Calculated properties

When Mg2ZnHg7S6Se4 [C2] is calculated with N12 (remark: doubtful: it includes the strain energy of another functional's geometry), the energy of mixing from MgZn4S3Se2 and MgHg4S3Se2 in the I-4m2 structure is 0.631 meV/atom.